crystal & space group & case & method & remark & result \\
\hline
ordered Ge$_{0.5}$Sn$_{2.5}$N$_4$ & Pm & - & DFT-PBEsol & doubtful & formation energy from the elements 0.19 eV atom⁻¹ \\
B1 YSe & - & - & DFT-r2SCAN & - & density of electronic states g(E) within roughly 0.4 eV on either side of the Fermi level 0.498 states/eV per atom \\
NaLaO2 & I41/amd & (001) surface, 5.7 Å film & DFT-PBEsol & - & surface energy per unit area 0.52 J m-2 \\
corundum-type Ti$_2$O$_3$ & R$\bar{3}$c & - & DFT-PBE & doubtful & density of electronic states g(E) within roughly 0.2 eV on either side of the Fermi level 0.394 states/eV per atom \\
WGeSi & - & (001)-oriented film, t$_{film}$ ≈ 12 Å, surface ∥ parent {110}_tet, Pt replacing the outermost Ge & DFT-PBEsol & - & work function 5.11 eV \\
ordered Ge$_{0.4}$Si$_{0.6}$ & P$\bar{1}$ & In substitutional on Ge (In$_{\mathrm{Ge}}$) (next to 2 Ge and 2 Si), 1/16 substitution & DFT-r2SCAN & doubtful & energy of substitution 0.88 eV \\
Fe$_2$Co$_3$ (001) surface & C2/m & 4.0-Å-thick slab & DFT-PBEsol & - & nearest-neighbor distance averaged over all atoms 2.314 Å; vertical distance between the film's topmost and bottommost nuclei 2.763 Å; shortest interatomic distance d$_{min}$ 2.292 Å \\
LaScO$_3$ (10$\bar{1}$0) surface & P6$_3$/mmc & 6.5-Å-thick slab & DFT-PBEsol & - & ionisation energy 5.65 eV \\
IrNiCu$_2$Al$_4$ & Cmmm & - & DFT-PBE & - & V/N 13.2 Å³/atom \\
HfSnS$_4$ & C2/m & two-dimensional crystal, 2 layers thick & PBE+D3(BJ) & - & nearest-neighbor distance averaged over all atoms 2.549 Å; thickness excluding van der Waals radii 8.788 Å; mean layer spacing 5.844 Å \\
BeZnSTe & R3m & (11-20) surface, 7.8 Å film & PBE+D3(BJ) & - & ionisation energy 5.30 eV \\
ordered PbS$_{0.5}$Se$_{0.5}$ (11$\bar{2}$0) surface & R$\bar{3}$m & 6.4-Å-thick slab & MACE-MPA-0 (machine-learned potential) & - & surface energy per unit area 0.44 J m-2 \\